DFT results

Formula & Case & Method & Remark & Result \\
\hline
amorphous phase of InGaZnO4 (270 K/ps quench) & In atom (bonded to 6 O; 2.92 Å from the defect) at interstitial H (charge +1; as a hydroxyl; nearest metals Zn at 2.6 Å, Zn at 2.6 Å, Zn at 2.7 Å, In at 2.9 Å and Ga at 3.1 Å) & LAK on r2SCAN geometries & such values missed their lab check, which had only other elements; a learned potential made the glass & quadrupole coupling C_Q of ¹¹⁵In 308 MHz \\
amorphous In-Ga-Zn oxide (In:Ga:Zn = 2:1:1) & In atom (bonded to 5 O at 2.11 to 2.27 Å), defect-free, quenched sample 5 & HSE06 on r2SCAN geometries & such values missed their lab check, which had only other elements; a learned potential made the glass & quadrupole coupling C_Q of ¹¹⁵In 246 MHz \\
amorphous In-Ga-Zn oxide (In:Ga:Zn = 10:1:1) & In atom (bonded to 6 O; 3.92 Å from the defect) at interstitial H (charge -1; as H on metal; nearest metals In at 1.8 Å, In at 2.7 Å, In at 2.7 Å, In at 3.1 Å and In at 3.1 Å) & DFT (r2SCAN) & such values missed their lab check, which had only other elements; a learned potential made the glass; usually not the lowest form at this charge & quadrupole coupling C_Q of ¹¹⁵In -224 MHz; field-gradient asymmetry η 0.58 \\
amorphous oxide of In and Ga in the atomic ratio 3:1 & In atom (bonded to 6 O at 2.10 to 2.50 Å), pristine, quenched model 3 & r2SCAN with semicore states & such values missed their lab check, which had only other elements; a learned potential made the glass & quadrupole coupling C_Q of ¹¹⁵In -191 MHz \\
amorphous indium gallium zinc oxide with an atomic ratio of In:Ga:Zn = 5:1:3 & In atom (bonded to 6 O; to 5 O without the defect; 3.86 Å from the defect) at an O vacancy holding one H (charge +1; as H on metal; the missing O was bonded to 1 Ga and 2 Zn; nearest metals Ga at 1.9 Å, Zn at 2.0 Å, Zn at 2.3 Å, In at 3.0 Å and Ga at 3.4 Å) & LAK on r2SCAN geometries & such values missed their lab check, which had only other elements; a learned potential made the glass; the sign means little, as η is near 1 & quadrupole coupling C_Q of ¹¹⁵In -188 MHz \\
amorphous indium gallium zinc oxide with an atomic ratio of In:Ga:Zn = 1:3:2 & In atom (with a share of the trapped electrons; neighbours O at 2.28, 2.31, 2.48 and 2.55 Å; nearest metal Zn at 3.18 Å; 3.47 Å from the defect) at interstitial H (charge -1; as a hydroxyl; nearest metals Zn at 2.2 Å, Ga at 2.5 Å, Ga at 2.7 Å, In at 2.8 Å and Ga at 3.0 Å) & LAK on r2SCAN geometries & such values missed their lab check, which had only other elements; a learned potential made the glass; it may ionize in a larger cell; metals trap two of the electrons, and in HSE06 such forms are almost never as stable as charge +1; includes a lasting rearrangement of the glass & quadrupole coupling C_Q of ¹¹⁵In -232 MHz; field-gradient asymmetry η 0.78 \\
amorphous oxide of In and Zn in the atomic ratio 5:1 & In atom (bonded to 6 O; 3.58 Å from the defect) at interstitial H (charge -1; as a hydroxyl; nearest metals In at 2.4 Å, In at 2.6 Å, In at 2.6 Å, In at 2.9 Å and In at 3.0 Å) & HSE06 on r2SCAN geometries & such values missed their lab check, which had only other elements; a learned potential made the glass; it may ionize in a larger cell; metals trap two of the electrons, and in HSE06 such forms are almost never as stable as charge +1; includes a lasting rearrangement of the glass & quadrupole coupling C_Q of ¹¹⁵In 145 MHz \\
amorphous form of In2O3 & In atom (bonded to 6 O; 3.80 Å from the defect) at interstitial H (charge +1; as a hydroxyl; nearest metals In at 2.6 Å, In at 2.8 Å, In at 2.9 Å, In at 3.2 Å and In at 3.3 Å) & HSE06 on r2SCAN geometries & such values missed their lab check, which had only other elements; a learned potential made the glass & quadrupole coupling C_Q of ¹¹⁵In -145 MHz \\
amorphous In-Ga-Zn oxide (In:Ga:Zn = 4:1:1) & In atom (bonded to 5 O; 2.47 Å from the defect) at an O vacancy holding two H (charge +2; as one H on metal and a hydroxyl; the missing O was bonded to 3 In and 1 Zn; nearest metals Zn at 1.9 Å, In at 2.1 Å, In at 2.2 Å, In at 2.4 Å and In at 3.6 Å) & LAK on r2SCAN geometries & such values missed their lab check, which had only other elements; a learned potential made the glass; the sign means little, as η is near 1 & quadrupole coupling C_Q of ¹¹⁵In -241 MHz \\
amorphous indium gallium zinc oxide with an atomic ratio of In:Ga:Zn = 2:1:3 & In atom (bonded to 5 O; 3.98 Å from the defect) at an O vacancy (charge +2; the missing O was bonded to 2 In and 2 Zn; nearest metals Zn at 2.5 Å, Zn at 2.5 Å, In at 2.5 Å, In at 3.0 Å and Zn at 3.1 Å) & DFT (r2SCAN) & such values missed their lab check, which had only other elements; a learned potential made the glass & quadrupole coupling C_Q of ¹¹⁵In 259 MHz; field-gradient asymmetry η 0.47 \\
amorphous indium gallium zinc oxide with an atomic ratio of In:Ga:Zn = 4:2:3 & In atom (bonded to 5 O; to 6 O without the defect; 2.60 Å from the defect) at an O vacancy (charge +2; the missing O was bonded to 4 In; nearest metals In at 2.3 Å, In at 2.3 Å, In at 2.6 Å, In at 2.6 Å and In at 3.3 Å) & HSE06 on r2SCAN geometries & such values missed their lab check, which had only other elements; a learned potential made the glass & quadrupole coupling C_Q of ¹¹⁵In -271 MHz \\
amorphous oxide of In and Zn in the atomic ratio 1:2 & In atom (bonded to 5 O and 1 H; to 6 O without the defect; 2.05 Å from the defect) at an O vacancy holding one H (charge +1; as H on metal; the missing O was bonded to 3 In and 1 Zn; nearest metals Zn at 2.1 Å, In at 2.1 Å, In at 2.6 Å, In at 3.1 Å and In at 3.2 Å) & LAK on r2SCAN geometries & such values missed their lab check, which had only other elements; a learned potential made the glass & quadrupole coupling C_Q of ¹¹⁵In -268 MHz \\
amorphous In-Ga oxide (In:Ga = 1:2) & In atom (bonded to 6 O at 2.18 to 2.44 Å), defect-free, quenched sample 2 & DFT (r2SCAN) & such values missed their lab check, which had only other elements; a learned potential made the glass & quadrupole coupling C_Q of ¹¹⁵In 170 MHz; field-gradient asymmetry η 0.29 \\
amorphous indium gallium zinc oxide with an atomic ratio of In:Ga:Zn = 1:1:2 & In atom (bonded to 4 O and 1 H; to 5 O without the defect; 1.82 Å from the defect) at an O vacancy holding one H (charge +1; as H on metal; the missing O was bonded to 3 In and 1 Zn; nearest metals Zn at 1.9 Å, In at 2.2 Å, In at 2.3 Å, In at 2.7 Å and Zn at 3.6 Å) & DFT (r2SCAN) & such values missed their lab check, which had only other elements; a learned potential made the glass; includes a lasting rearrangement of the glass & quadrupole coupling C_Q of ¹¹⁵In 297 MHz; field-gradient asymmetry η 0.83 \\
amorphous indium gallium zinc oxide with an atomic ratio of In:Ga:Zn = 3:1:2 & In atom (bonded to 5 O at 2.08 to 2.31 Å), pristine, quenched model 6 & r2SCAN with semicore states & such values missed their lab check, which had only other elements; a learned potential made the glass & quadrupole coupling C_Q of ¹¹⁵In 243 MHz \\
amorphous oxide of In and Ga in the atomic ratio 2:1 & In atom (bonded to 6 O; 3.26 Å from the defect) at interstitial H (charge -1; as a hydroxyl; nearest metals In at 2.5 Å, Ga at 2.5 Å, In at 2.6 Å, In at 2.6 Å and In at 2.9 Å) & LAK on r2SCAN geometries & such values missed their lab check, which had only other elements; a learned potential made the glass; it may ionize in a larger cell; metals trap two of the electrons, and in HSE06 such forms are almost never as stable as charge +1; includes a lasting rearrangement of the glass & quadrupole coupling C_Q of ¹¹⁵In 253 MHz \\
amorphous In-Zn oxide (In:Zn = 2:1) & In atom (bonded to 6 O; 2.74 Å from the defect) at interstitial H (charge +1; as a hydroxyl; nearest metals Zn at 2.3 Å, In at 2.6 Å, In at 2.7 Å, In at 2.8 Å and In at 2.8 Å) & HSE06 on r2SCAN geometries & such values missed their lab check, which had only other elements; a learned potential made the glass; the sign means little, as η is near 1 & quadrupole coupling C_Q of ¹¹⁵In -222 MHz \\
amorphous In-Ga-Zn oxide (In:Ga:Zn = 1:4:1) & In atom (bonded to 5 O; 3.33 Å from the defect) at interstitial H (charge -1; as H on metal; nearest metals Ga at 1.6 Å, Zn at 2.5 Å, Ga at 2.7 Å, In at 2.9 Å and In at 3.3 Å) & HSE06 on r2SCAN geometries & such values missed their lab check, which had only other elements; a learned potential made the glass; usually not the lowest form at this charge & quadrupole coupling C_Q of ¹¹⁵In 221 MHz \\
amorphous indium gallium zinc oxide with an atomic ratio of In:Ga:Zn = 2:3:1 & In atom (bonded to 5 O and 1 H; to 6 O without the defect; 1.94 Å from the defect) at an O vacancy holding one H (charge +1; as H on metal; the missing O was bonded to 1 In and 2 Ga; nearest metals Ga at 2.0 Å, In at 2.0 Å, Ga at 2.4 Å, Ga at 3.5 Å and Zn at 3.5 Å) & HSE06 on r2SCAN geometries & such values missed their lab check, which had only other elements; a learned potential made the glass & quadrupole coupling C_Q of ¹¹⁵In 204 MHz \\
amorphous indium gallium zinc oxide with an atomic ratio of In:Ga:Zn = 5:1:6 & In atom (bonded to 5 O; to 6 O without the defect; 2.26 Å from the defect) at an O vacancy (charge +2; the missing O was bonded to 1 In and 3 Zn; nearest metals Zn at 2.0 Å, In at 2.3 Å, Zn at 2.4 Å, Zn at 2.5 Å and In at 3.6 Å) & HSE06 on r2SCAN geometries & such values missed their lab check, which had only other elements; a learned potential made the glass & quadrupole coupling C_Q of ¹¹⁵In 234 MHz \\
amorphous oxide of In and Ga in the atomic ratio 1:1 & In atom (bonded to 6 O at 2.08 to 2.31 Å), pristine, quenched model 3 & r2SCAN with semicore states & such values missed their lab check, which had only other elements; a learned potential made the glass & quadrupole coupling C_Q of ¹¹⁵In -152 MHz \\
amorphous indium gallium zinc oxide with an atomic ratio of In:Ga:Zn = 2:1:2 & In atom (bonded to 6 O; 2.74 Å from the defect) at interstitial H (charge -1; as a hydroxyl; nearest metals In at 2.6 Å, Zn at 2.7 Å, In at 2.7 Å, In at 2.7 Å and In at 2.8 Å) & LAK on r2SCAN geometries & such values missed their lab check, which had only other elements; a learned potential made the glass; it may ionize in a larger cell; metals trap two of the electrons, and in HSE06 such forms are almost never as stable as charge +1; includes a lasting rearrangement of the glass & quadrupole coupling C_Q of ¹¹⁵In -190 MHz \\
amorphous In-Ga-Zn oxide (In:Ga:Zn = 2:2:1) & In atom (bonded to 6 O at 2.09 to 2.40 Å), defect-free, quenched sample 4 & DFT (r2SCAN) & such values missed their lab check, which had only other elements; a learned potential made the glass & quadrupole coupling C_Q of ¹¹⁵In 349 MHz; field-gradient asymmetry η 0.03 \\
amorphous oxide of In and Zn in the atomic ratio 1:1 & In atom (bonded to 5 O; 3.89 Å from the defect) at an O vacancy holding one H (charge +1; as H on metal; the missing O was bonded to 1 In and 3 Zn; nearest metals Zn at 1.9 Å, Zn at 2.0 Å, Zn at 2.2 Å, In at 2.4 Å and Zn at 3.0 Å) & DFT (r2SCAN) & such values missed their lab check, which had only other elements; a learned potential made the glass & quadrupole coupling C_Q of ¹¹⁵In 166 MHz; field-gradient asymmetry η 0.60 \\
amorphous In-Ga-Zn oxide (In:Ga:Zn = 3:1:1) & In atom (bonded to 6 O at 2.11 to 2.26 Å), defect-free, quenched sample 2 & LAK on r2SCAN geometries & such values missed their lab check, which had only other elements; a learned potential made the glass & quadrupole coupling C_Q of ¹¹⁵In 184 MHz \\